Simulation summary

With AM05, we obtain for LiMg2GaS4 (space group I-42m) an average volume per atom of 21.5 Å³ per atom. Calculations on BaSr2MgO (space group P4/mmm) with r2SCAN yield a formation energy per atom of -1.15 eV per atom. Calculations on ZrTiPd (space group Cmcm) with PET-OMat-S (machine-learned potential) yield an average volume per atom of 18.3 Å³ per atom. Calculations on Ta4Nb4MnFe (space group Cmmm) (uniaxial [010] strain of +1.6%) with HSE06 yield an average volume per atom of 16.5 Å³ per atom. With PBEsol, we obtain for TiRuIrGa (space group F-43m) a formation energy per atom of -0.79 eV per atom. With HSE06+D3(BJ), we obtain for HfVSe4 (space group P2/m) a calculated band gap of 0.00 eV. Calculations on In2Ga2NAs3 (space group R3m) with HSE06 (remark: doubtful: it includes the strain energy of another functional's geometry) yield a formation energy per atom of -0.02 eV per atom. With LDA, we obtain for Sr2Au (space group I4/mcm) an average DOS within approximately ±0.2 eV of the Fermi level of 0.851 states/eV per atom.